Computed values

PBE0-D3(BJ)/SMD//B3LYP-D4 gives the aqueous cleavage of the Si-H bond of Si(OSiH3)3-H (a cluster model of silicon's native oxide) by HO2⁻ (keeping its O-O bond) (3 further explicit waters, etchant at 1 mol/L, associative path) (remark: this method missed its lab check) a ΔG of the reactant complex vs. separated reactants (25 °C) of 29.1 kJ/mol, a Gibbs free energy change at 25 °C from the separated reactants to transition state 1 (Si-O bond-forming step) of 44.0 kJ/mol, a ΔG(separated reactants → intermediate adduct) at 25 °C of 6.7 kJ/mol, a Gibbs free energy of TS2 (Si–H bond cleavage with H transfer) relative to the separated reactants at 25 °C of 45.2 kJ/mol and a ΔGPC relative to isolated reactants (T = 25 °C) of -57.8 kJ/mol.
DLPNO-CCSD(T)/CBS//B3LYP-D4 plus ωB97M-V/SMD solvation gives the aqueous-phase reaction of HF2⁻ and NH4⁺ with the silicon cluster model SiH2(SiH3)-SiH3 that breaks the Si–Si bond (3 further explicit waters, etchant at 1 mol/L, its parts already together, associative path) (remark: this method missed its lab check) a ΔG of the reactant complex vs. separated reactants (25 °C) of 30.2 kJ/mol, a free energy of TS1 with respect to the isolated reactants at 25 °C (Si–F formation with 2 H transfers) of 90.1 kJ/mol, a ΔG(separated reactants → intermediate adduct) at 25 °C of 82.1 kJ/mol, a G_TS2 − ΣG(isolated reactants) at 25 °C (cleavage of the Si–Si bond and transfer of H) of 108.9 kJ/mol and a ΔGPC relative to isolated reactants (T = 25 °C) of -49.4 kJ/mol.
PBE0-D3(BJ)/SMD//B3LYP-D4 predicts that the Ge–H oxidation reaction of GeH(GeH3)2-H (a model cluster for germanium) with the HO2⁻ ion in aqueous solution (1 further explicit water, etchant at 1 mol/L, one-step oxidation) (remark: this method missed its lab check; with so few waters the separated reactants lie too high, so the etchant seems too reactive) has a ΔG of the reactant complex vs. separated reactants (25 °C) of 29.1 kJ/mol, a Gibbs free energy of the transition state (Ge–O and H–O formation, Ge–H and O–O cleavage) relative to the separated reactants at 25 °C of 107.2 kJ/mol and a ΔGPC relative to isolated reactants (T = 25 °C) of -334.7 kJ/mol.
r2SCAN-D4/SMD//B3LYP-D4 gives the aqueous cleavage of the Ge-O bond of GeF3-OSiH3 (a cluster model of SiGe's oxide) by F⁻ (3 further explicit waters, etchant at 1 mol/L, associative path) (remark: this method missed its lab check) a ΔG of the reactant complex vs. separated reactants (25 °C) of 37.7 kJ/mol, a Gibbs energy change from the separated reactants to the first intermediate (adduct) at 25 °C of -60.2 kJ/mol, a relative free energy ΔG of transition state 2 (Ge–F bond making accompanied by 3 H transfers) at 25 °C with the separated reactants taken as zero of -46.6 kJ/mol, a ΔG of the second intermediate vs. separated reactants (adduct, 25 °C) of -95.1 kJ/mol, a free energy at 25 °C of the third activated complex (2 hydrogen transfers) with the separated reactants taken as zero of -75.6 kJ/mol and a Gibbs free energy change for forming the third intermediate (adduct) from the isolated reactants at 25 °C of -78.4 kJ/mol.
r2SCAN-D4/SMD//B3LYP-D4 gives Si–N bond cleavage by H3PO4 at Si(NH2)2-NH in the Si(NH2)2NH(SiH2NH)2 ring (silicon nitride cluster model) in aqueous solution (3 further explicit waters, etchant at 1 mol/L, associative path) (remark: this method missed its lab check) a ΔG of the reactant complex vs. separated reactants (25 °C) of -16.8 kJ/mol, a Gibbs free energy change at 25 °C from the separated reactants to transition state 1 (Si-O bond-forming step) of 3.0 kJ/mol, a Gibbs energy change from the separated reactants to the first intermediate (adduct) at 25 °C of -24.6 kJ/mol, a ΔG of the second intermediate vs. separated reactants (adduct, 25 °C) of -49.0 kJ/mol, a G_rel of the 3rd TS (Si-N bond-breaking step, T = 25 °C, zero at isolated reactants) of -36.5 kJ/mol and a ΔGPC relative to isolated reactants (T = 25 °C) of -106.1 kJ/mol.
PBE0-D3(BJ)/SMD//B3LYP-D4 predicts that the attack of HF(aq) that breaks the Si–N bond of Si(NH2)(OH)2-N(SiH3)2 (a cluster representing silicon nitride) (3 further explicit waters, etchant at 1 mol/L, associative path) (remark: this method missed its lab check) has a ΔG of the reactant complex vs. separated reactants (25 °C) of -7.7 kJ/mol, a Gibbs free energy change at 25 °C from the separated reactants to transition state 1 (Si-F bond-forming step) of 24.5 kJ/mol, a Gibbs energy change from the separated reactants to the first intermediate (adduct) at 25 °C of -28.9 kJ/mol, a ΔG of the second intermediate vs. separated reactants (adduct, 25 °C) of 39.5 kJ/mol, a Gibbs free energy change for forming the third intermediate (adduct) from the isolated reactants at 25 °C of 24.5 kJ/mol and a ΔG‡ of TS4 (Si–N bond scission) measured from the separated reactants at 25 °C of 24.4 kJ/mol.
PBE0-D3(BJ)/SMD//B3LYP-D4 predicts that nucleophilic cleavage of the Ge–H bond in Ge(GeH3)2F–H (a cluster model for Ge) by the F⁻ anion in aqueous media (3 further explicit waters, etchant at 1 mol/L, associative path) (remark: this method missed its lab check) has a ΔG of the reactant complex vs. separated reactants (25 °C) of 34.9 kJ/mol, a ΔG(separated reactants → intermediate adduct) at 25 °C of 26.4 kJ/mol and a Gibbs free energy of TS2 (Ge–H bond cleavage with H transfer) relative to the separated reactants at 25 °C of 150.8 kJ/mol.
ωB97M-V/C-PCM//B3LYP-D4 gives HBr-mediated Ga–N bond scission in the GaN model cluster GaCl2(H2O)-NH2 in water (3 further explicit waters, etchant at 1 mol/L, its parts already together, a path on which the metal first binds the new group) (remark: this method missed its lab check; includes the metal's uptake of water; the metal may hold too few waters) a ΔG of the reactant complex vs. separated reactants (25 °C) of -8.6 kJ/mol, a Gibbs free energy change at 25 °C from the separated reactants to transition state 1 (Ga-Br bond-forming step) of 10.1 kJ/mol, a free energy at 25 °C of the intermediate with the bond unbroken and a new non-aqua ligand on the metal centre, relative to the isolated reactants of -13.5 kJ/mol, a Gibbs free energy of TS2 (Ga–N bond cleavage with H transfer) relative to the separated reactants at 25 °C of 38.3 kJ/mol and a ΔGPC relative to isolated reactants (T = 25 °C) of -33.2 kJ/mol.
r2SCAN-D4/SMD//B3LYP-D4 predicts that the aqueous cleavage of the Si-N bond of Si(OSi(OH)3)(OH)2-NHSiH3 (a cluster model of nitride with silica on it) by OH⁻ (3 further explicit waters, etchant at 1 mol/L, associative path) (remark: this method missed its lab check) has a ΔG of the reactant complex vs. separated reactants (25 °C) of -35.6 kJ/mol, a relative Gibbs energy of TS1 (Si-O bond forming and H transfer, 25 °C, separated reactants taken as zero) of 12.3 kJ/mol, a Gibbs energy change from the separated reactants to the first intermediate (adduct) at 25 °C of -1.3 kJ/mol, a Gibbs free energy of the second transition state (H transfer) relative to the separated reactants at 25 °C of 16.2 kJ/mol, a ΔG of the second intermediate vs. separated reactants (adduct, 25 °C) of -5.5 kJ/mol and a ΔGPC relative to isolated reactants (T = 25 °C) of -62.2 kJ/mol.
LC-ωPBE-D3(BJ)/SMD//B3LYP-D4 gives the aqueous cleavage of the Si-O bond of Si(OSiH3)2(OH)-OSiH3 (a cluster model of SiO2) by HO2⁻ (keeping its O-O bond) (3 further explicit waters, etchant at 1 mol/L, associative path) (remark: this method missed its lab check) a ΔG of the reactant complex vs. separated reactants (25 °C) of -16.5 kJ/mol, a Gibbs free energy change at 25 °C from the separated reactants to transition state 1 (Si-O bond-forming step) of 40.5 kJ/mol, a ΔG(separated reactants → intermediate adduct) at 25 °C of 8.3 kJ/mol, a ΔG‡(TS2) with respect to the separated reactants for Si–O bond scission at 25 °C of 54.5 kJ/mol and a ΔGPC relative to isolated reactants (T = 25 °C) of 14.1 kJ/mol.
ωB97M-V/C-PCM//B3LYP-D4 gives acid-assisted Si–Br hydrolysis of SiH3-Br in water (acid: H3O⁺) (3 further explicit waters, etchant at 1 mol/L, associative path) (remark: this method missed its lab check; probably too high, as the hydronium must stay beside the bond) a ΔG of the reactant complex vs. separated reactants (25 °C) of 38.4 kJ/mol, a ΔG(separated reactants → intermediate adduct) at 25 °C of 53.1 kJ/mol, a Gibbs free energy of TS2 (Si–Br bond cleavage with H transfer) relative to the separated reactants at 25 °C of 61.8 kJ/mol and a ΔGPC relative to isolated reactants (T = 25 °C) of 47.4 kJ/mol.
LC-ωPBE-D3(BJ)/SMD//B3LYP-D4 gives Si-H bond cleavage in Si(GeH3)2(OH)-H (a cluster model of SiGe) by F⁻ in aqueous solution (3 further explicit waters, etchant at 1 mol/L, associative path) (remark: this method missed its lab check) a ΔG of the reactant complex vs. separated reactants (25 °C) of 21.6 kJ/mol, a Gibbs free energy change at 25 °C from the separated reactants to transition state 1 (Si-F bond-forming step) of 47.9 kJ/mol, a Gibbs energy change from the separated reactants to the first intermediate (adduct) at 25 °C of 40.4 kJ/mol, a G_rel of intermediate 2 after bond scission and attachment of a new group to the center (25 °C, reference: separated reactants) of 98.1 kJ/mol and a ΔGPC relative to isolated reactants (T = 25 °C) of -33.3 kJ/mol.
DLPNO-CCSD(T)/CBS//B3LYP-D4 plus ωB97M-V/SMD solvation predicts that the aqueous cleavage of the Si-N bond of Si(NH2)2-NH in the ring Si(NH2)2NH(SiH2NH) (a cluster model of silicon nitride) by water (3 further explicit waters, in pure water, associative path) (remark: this method missed its lab check) has a ΔG of the reactant complex vs. separated reactants (25 °C) of 19.2 kJ/mol, a relative Gibbs energy of TS1 (Si-O bond forming and H transfer, 25 °C, separated reactants taken as zero) of 83.3 kJ/mol, a Gibbs energy change from the separated reactants to the first intermediate (adduct) at 25 °C of -18.9 kJ/mol, a Gibbs free energy of the second transition state (H transfer) relative to the separated reactants at 25 °C of -2.7 kJ/mol, a ΔG of the second intermediate vs. separated reactants (adduct, 25 °C) of -11.6 kJ/mol and a ΔGPC relative to isolated reactants (T = 25 °C) of -99.7 kJ/mol.
LC-ωPBE-D3(BJ)/SMD//B3LYP-D4 gives the aqueous cleavage of the Ge-O bond of GeH2(GeH3)-OH (a cluster model of germanium) by H2O2 (keeping its O-O bond) (3 further explicit waters, etchant at 1 mol/L, associative path) (remark: this method missed its lab check) a ΔG of the reactant complex vs. separated reactants (25 °C) of 21.2 kJ/mol, a ΔG(separated reactants → intermediate adduct) at 25 °C of 97.9 kJ/mol and a ΔGPC relative to isolated reactants (T = 25 °C) of 24.0 kJ/mol.
LC-ωPBE-D3(BJ)/SMD//B3LYP-D4 predicts that the aqueous cleavage of the Ga-O bond of Ga(OH)2(H2O)-OZn(OH)(H2O)2 (a cluster model of an oxide of In, Ga, Zn or Sn, such as IGZO or ITO) by H2O2 (keeping its O-O bond) (3 further explicit waters, etchant at 1 mol/L, a path on which the metal first binds the new group) (remark: this method missed its lab check; includes the metal's uptake of water; the metal may hold too few waters; forms with a further bridge, which can be much lower, were left out) has a ΔG of the reactant complex vs. separated reactants (25 °C) of -0.5 kJ/mol, a relative Gibbs energy of TS1 (Ga-O bond forming and H transfer, 25 °C, separated reactants taken as zero) of 38.9 kJ/mol, a free energy at 25 °C of the intermediate with the bond unbroken and a new non-aqua ligand on the metal centre, relative to the isolated reactants of 10.5 kJ/mol, a ΔG‡(TS2) with respect to the separated reactants for Ga–O bond scission at 25 °C of 49.6 kJ/mol and a ΔGPC relative to isolated reactants (T = 25 °C) of 8.6 kJ/mol.
PBE0-D3(BJ)/SMD//B3LYP-D4 gives the Zr(OH)3-NHZr(OH)3 + H2O2 reaction (aq, Zr–N cleavage, O–O retained, cluster model of oxidized Zr nitride surface) (3 further explicit waters, etchant at 1 mol/L, a path on which the metal first binds the new group) (remark: this method missed its lab check; includes the metal's uptake of water; the metal may hold too few waters; forms with a further bridge, which can be much lower, were left out) a ΔG of the reactant complex vs. separated reactants (25 °C) of -111.2 kJ/mol, a Gibbs free energy at 25 °C of intermediate Int1 (after the metal binds a new ligand other than water, before bond cleavage) referenced to the infinitely separated reactants of -116.4 kJ/mol, a ΔG(separated reactants → TS2) at 25 °C with 2 H transfers in TS2 of -77.6 kJ/mol, a Gibbs energy of the 2nd intermediate with respect to the infinitely separated reactants at 25 °C (bond retained, new group other than water coordinated to the metal) of -135.1 kJ/mol, a ΔG of INT3 vs. separated reactants (bond intact, new ligand other than H2O on the metal, 25 °C) of -138.5 kJ/mol and a ΔGPC relative to isolated reactants (T = 25 °C) of -181.9 kJ/mol.
PBE0-D3(BJ)/SMD//B3LYP-D4 predicts that the aqueous cleavage of the Si-N bond of Si(NH2)2F-N(SiH3)2 (a cluster model of silicon nitride) by OH⁻ (3 further explicit waters, etchant at 1 mol/L, associative path) (remark: this method missed its lab check) has a ΔG of the reactant complex vs. separated reactants (25 °C) of 31.8 kJ/mol, a relative Gibbs energy of TS1 (Si-O bond forming and H transfer, 25 °C, separated reactants taken as zero) of 53.9 kJ/mol, a ΔG(separated reactants → intermediate adduct) at 25 °C of -2.8 kJ/mol, a ΔG‡(TS2) with respect to the separated reactants for Si–N bond scission at 25 °C of 43.1 kJ/mol and a ΔGPC relative to isolated reactants (T = 25 °C) of -30.3 kJ/mol.
PBE0-D3(BJ)/SMD//B3LYP-D4 predicts that water-induced Si–F bond rupture facilitated by H3PO4 in Si(OSiH3)3–F (a cluster mimicking fluorinated SiO2) under aqueous conditions (3 further explicit waters, etchant at 1 mol/L, associative path) (remark: this method missed its lab check) has a ΔG of the reactant complex vs. separated reactants (25 °C) of 32.6 kJ/mol, a Gibbs free energy change at 25 °C from the separated reactants to transition state 1 (Si-O bond-forming step) of 57.4 kJ/mol, a Gibbs energy change from the separated reactants to the first intermediate (adduct) at 25 °C of 52.1 kJ/mol, a ΔG‡ for Si-F cleavage with H transfer via TS3 measured from the separated reactants at 25 °C of 71.7 kJ/mol and a ΔGPC relative to isolated reactants (T = 25 °C) of 30.9 kJ/mol.
r2SCAN-D4/SMD//B3LYP-D4 predicts that the attack of aqueous HF2⁻ on the SiGe cluster model SiH2(OH)-Si(SiH3)(GeH3)2 with cleavage of the Si–Si bond (3 further explicit waters, etchant at 1 mol/L, associative path) (remark: this method missed its lab check) has a ΔG of the reactant complex vs. separated reactants (25 °C) of 14.3 kJ/mol, a free energy of TS1 with respect to the isolated reactants at 25 °C (Si–F formation with 2 H transfers) of 44.9 kJ/mol, a Gibbs energy change from the separated reactants to the first intermediate (adduct) at 25 °C of 29.3 kJ/mol, a G(TS2) − G(separated reactants) for the Si–Si bond-breaking step at 25 °C of 35.1 kJ/mol, a G_rel of intermediate 2 after bond scission and attachment of a new group to the center (25 °C, reference: separated reactants) of 18.7 kJ/mol and a ΔG(TS3, H transfer) vs. separated reactants at 25 °C of 22.8 kJ/mol.
ωB97M-V/C-PCM//B3LYP-D4 gives Al-O bond breaking by acid hydrolysis (H3O⁺, aqueous) in the AlF2(H2O)-OAl(OH)2(H2O) cluster model of Al2O3 (3 further explicit waters, etchant at 1 mol/L, hydrolysis) (remark: this method missed its lab check; includes the metal's uptake of water; the metal may hold too few waters; forms with a further bridge, which can be much lower, were left out) a ΔG of the reactant complex vs. separated reactants (25 °C) of -45.4 kJ/mol, a Gibbs energy of activation Δ‡G from separated reactants (aluminum–oxygen bond cleavage, T = 25 °C) of 15.3 kJ/mol and a ΔGPC relative to isolated reactants (T = 25 °C) of -17.1 kJ/mol.
r2SCAN-D4/SMD//B3LYP-D4 gives the aqueous cleavage of the Sb-O bond of Sb(OH)2-OSb(OH)2 (a cluster model of the native oxide of a III-V compound of Sb) by HCl (3 further explicit waters, etchant at 1 mol/L, its parts already together, associative path) (remark: this method missed its lab check) a ΔG of the reactant complex vs. separated reactants (25 °C) of -0.7 kJ/mol, a Gibbs energy change from the separated reactants to the first intermediate (adduct) at 25 °C of -0.3 kJ/mol, a Gibbs free energy of the second transition state (H transfer) relative to the separated reactants at 25 °C of 1.8 kJ/mol, a ΔG of the second intermediate vs. separated reactants (adduct, 25 °C) of -11.1 kJ/mol and a ΔGPC relative to isolated reactants (T = 25 °C) of -8.3 kJ/mol.
LC-ωPBE-D3(BJ)/SMD//B3LYP-D4 gives H3O⁺-mediated Si–C bond hydrolysis in Si(OSiH3)3–CH3 (low-k SiCOH cluster model) in aqueous solution (3 further explicit waters, etchant at 1 mol/L, direct path with no adduct) (remark: this method missed its lab check; probably too high, as the hydronium must stay beside the bond) a ΔG of the reactant complex vs. separated reactants (25 °C) of 42.7 kJ/mol, a Gibbs energy of the transition state relative to the separated reactants (Si-O forms, Si-C breaks and 3 H transfers, 25 °C) of 201.2 kJ/mol and a ΔGPC relative to isolated reactants (T = 25 °C) of -38.4 kJ/mol.
ωB97M-V/C-PCM//B3LYP-D4 predicts that OH⁻-induced Si–Si bond breaking in water at a Si(OH)2-Si edge position of the H-passivated Si10 cage mimicking Si(100) (3 further explicit waters, etchant at 1 mol/L, associative path) (remark: this method missed its lab check) has a ΔG of the reactant complex vs. separated reactants (25 °C) of -24.3 kJ/mol, a Gibbs free energy change at 25 °C from the separated reactants to transition state 1 (Si-O bond-forming step) of 29.6 kJ/mol, a Gibbs energy change from the separated reactants to the first intermediate (adduct) at 25 °C of -4.2 kJ/mol, a G_rel of intermediate 2 after bond scission and attachment of a new group to the center (25 °C, reference: separated reactants) of -49.2 kJ/mol, a ΔG(TS3, H transfer) vs. separated reactants at 25 °C of -28.7 kJ/mol and a ΔGPC relative to isolated reactants (T = 25 °C) of -104.0 kJ/mol.
r2SCAN-D4/SMD//B3LYP-D4 predicts that the Ge-Ge bond oxidation by aqueous H2O2 in wet etching of germanium (modeled as a GeH(OH)2-GeH3 cluster) (3 further explicit waters, etchant at 1 mol/L, multistep oxidation) (remark: this method missed its lab check) has a ΔG of the reactant complex vs. separated reactants (25 °C) of 12.8 kJ/mol, a ΔG(separated reactants → intermediate adduct) at 25 °C of 66.6 kJ/mol, a free energy of the second transition state (formation of the Ge-O bond with cleavage of the Ge-Ge and O-O bonds) with respect to the isolated reactants at 25 °C of 91.5 kJ/mol and a ΔGPC relative to isolated reactants (T = 25 °C) of -359.9 kJ/mol.